Calculated properties

HSE06 predicts that F_i in ferroelectric lithium tantalate (remark: the guest may have taken a host atom's site) has a distance between F and its nearest neighbor Li in the +3 charge state of 2.05 Å, a distance between F and its nearest neighbor Li in the +2 charge state of 2.07 Å and a distance between F and its nearest neighbor Li in the +1 charge state of 2.04 Å.
DD-RSH-CAM gives F_O in ferroelectric lithium niobate [R3c, #161] a distance between F and its nearest neighbor Li in the +1 charge state of 2.10 Å, a fluorine displacement from the lattice site in the +1 charge state of 0.06 Å, a distance between F and its nearest neighbor Li in the 0 charge state of 2.01 Å and a fluorine displacement from the lattice site in the 0 charge state of 0.16 Å.